Calculated properties

* hexagonal TaWSe₄ in No. 187: PBE+D3(BJ) volume per atom 20.5 Å^3/atom
* rhombohedral PbSnSSe in No. 160: HSE calculated VBM–CBM gap 0.44 eV
* tetragonal YSc₂GaN₄ in No. 123, biaxial ε∥ = +0.75%, (001) plane: GGA-PBE calculated minimum direct band gap 0.320 eV
* tetragonal Ni₂SiAl in No. 123: GGA-PBE lowest optical phonon frequency at Γ (imaginary shown as negative) 116.2 cm⁻¹
* Pt2Te2SeS in P3m1: PBE+D3(BJ) volumetric mass density 9.992 g/cm3, average nearest-neighbor distance ⟨dNN⟩ 2.577 Å, a 3.879 Å, cell parameter along the c axis 9.648 Å, mean bond length between the Pt site and its 6 nearest neighbours 2.594 Å
* GaAlN2 in P3m1, +2% biaxial strain in the (0001) plane, other dimensions held: PBEsol+D3(BJ) calculated minimum direct band gap 2.393 eV
* triclinic CHfSiO₆ in No. 1: GW (G₀W₀@PBE) calculated minimum direct band gap 7.315 eV
* monoclinic LiTl₂Bi₃Se₆ in No. 12, biaxial ε∥ = -0.75%, (010) plane: GGA-PBE longest Tl bond length in the first coordination shell 3.225 Å, out-of-plane strain normal to (010) 0.474 %
* orthorhombic TaW in No. 67, biaxial ε∥ = +0.5%, (100) plane: r²SCAN average DOS within approximately ±0.2 eV of the Fermi level 0.703 states/eV per atom, mean Fermi speed 5.885 10⁵ m/s, E_strained − E_unstrained 1.083 meV atom⁻¹, avg. in-plane stress (+ = tension) 1.812 GPa
* hexagonal SnO₂ in No. 186: PBE0@PBE calculated minimum direct band gap 3.846 eV [experimental value: SnO2 (rutile, P42/mnm): band gap = 3.5 eV]
* monoclinic Ga₃AlO₆ in No. 8, biaxial ε∥ = -1.6%, (100) plane: MACE-MPA-0 (machine-learned potential) E_strained − E_unstrained 4.206 meV atom⁻¹, avg. in-plane stress (+ = tension) -3.998 GPa
* tetragonal ZrTiN₂ in No. 123: r²SCAN ΔEf -1.91 eV/atom
* orthorhombic ZrHf₃Si₄ in No. 36: MACE-MPA-0 (machine-learned potential) (remark: without LO-TO splitting) highest phonon wavenumber at q = 0 (without LO–TO splitting) 370 cm⁻¹
* monoclinic Sr₂WO₅ in No. 12: GGA-PBEsol volumetric mass density 5.313 g/cm3, average nearest-neighbor distance ⟨dNN⟩ 1.990 Å, a 12.70 Å, lattice parameter b 6.077 Å, cell parameter along the c axis 7.471 Å, conventional unit cell angle β 107.8 degrees
* hexagonal HfN in No. 194: GGA-PBEsol (remark: doubtful) average nearest-neighbor distance ⟨dNN⟩ 2.251 Å
* orthorhombic Ti₂N₂S in No. 36, under 2 GPa pressure: GGA-PBEsol longest N bond length in the first coordination shell 1.893 Å, volumetric strain -5.109 %
* tetragonal HfZrNbN₃ in No. 107, biaxial ε∥ = -2%, (110) plane: r²SCAN volume per atom 11.1 Å^3/atom
* orthorhombic Sn₃HfF₁₀ in No. 47, under 6 GPa pressure: GGA-PBE longest Hf bond length in the first coordination shell 2.173 Å, volumetric strain -6.567 %
* rhombohedral ScGaAl₂O₆ in No. 146, biaxial ε∥ = +2.4%, (101̄0) plane: LDA cell parameter along the c axis 13.71 Å, volumetric mass density 4.564 g/cm3, average nearest-neighbor distance ⟨dNN⟩ 1.897 Å, minimum first-shell distance around Sc 2.009 Å, longest Sc bond length in the first coordination shell 2.223 Å, out-of-plane strain normal to (101̄0) -1.759 %
* hexagonal GeSiO₄ in No. 187, under 4 GPa pressure: PBE0 calculated VBM–CBM gap 7.26 eV
* Ga2SeS in P3m1, -1.5% biaxial strain in the (0001) plane: PBE+D3(BJ) a 3.638 Å, cell parameter along the c axis 31.65 Å, volumetric mass density 4.587 g/cm3, average nearest-neighbor distance ⟨dNN⟩ 2.405 Å, minimum first-shell distance around S 2.363 Å, longest S bond length in the first coordination shell 2.365 Å
* hcp Pd in P63/mmc: GGA-PBEsol volumetric mass density 12.05 g/cm3, average nearest-neighbor distance ⟨dNN⟩ 2.724 Å, a 2.724 Å, cell parameter along the c axis 4.565 Å, mean bond length between the Pd site and its 12 nearest neighbours 2.748 Å [experimental value: Pd (fcc, Fm-3m): density = 12.03 g/cm³ (298 K)]
* monoclinic Sc₂InGa₃N₆ in No. 6, biaxial ε∥ = +1%, (001) plane: GGA-PBEsol a 5.418 Å, lattice parameter b 3.144 Å, cell parameter along the c axis 7.555 Å, volumetric mass density 6.424 g/cm3, average nearest-neighbor distance ⟨dNN⟩ 2.144 Å, minimum first-shell distance around Ga 2.076 Å
* cubic Ag₂NiSn in No. 216: GGA-PBEsol average DOS within approximately ±0.2 eV of the Fermi level 0.419 states/eV per atom, mean Fermi speed 7.978 10⁵ m/s